Formula	Symmetry	System	Functional	Result
Al3AsSb2	Cm	-	HSEsol	density of states N(E) averaged over approximately EF ± 0.2 eV 0.407 states/eV per atom
Ti2Ta5	I4/mmm	-1.2% biaxial strain in the (100) plane	DFT (PBEsol)	density of states N(E) averaged over approximately EF ± 0.2 eV 1.631 states/eV per atom; total energy per atom referenced to zero strain 3.903 meV/atom; average of the two in-plane principal stresses (tension taken as positive) -2.694 GPa
VMoBr6	R-3	-	DFT-LDA	density of states N(E) averaged over approximately EF ± 0.2 eV 1.300 states/eV per atom; spin polarisation in the vicinity of the Fermi level -11.44 %; maximum spin magnetic moment on a single atom 2.243 μB
HfTa2NiSi4	Pmm2	at 3 GPa	DFT (PBEsol)	density of states N(E) averaged over approximately EF ± 0.2 eV 0.345 states/eV per atom
Ti2Rh	I4/mmm	+3% uniaxial strain along [001], other dimensions held	DFT-LDA	density of states N(E) averaged over approximately EF ± 0.2 eV 0.510 states/eV per atom; average Fermi velocity 3.901 10⁵ m/s
diniobium carbide (Nb2C)	P-3m1	+2% biaxial strain in the (11-20) plane	DFT (r2SCAN)	density of states N(E) averaged over approximately EF ± 0.2 eV 0.311 states/eV per atom; average Fermi velocity 3.251 10⁵ m/s; total energy per atom referenced to zero strain 15.98 meV/atom; average of the two in-plane principal stresses (tension taken as positive) 8.767 GPa
V2Rh3	I4/mmm	-	MS0	density of states N(E) averaged over approximately EF ± 0.2 eV 1.151 states/eV per atom
MoPt2-type VPt2	Immm	-	BEEF-vdW	density of states N(E) averaged over approximately EF ± 0.2 eV 0.751 states/eV per atom; average Fermi velocity 4.314 10⁵ m/s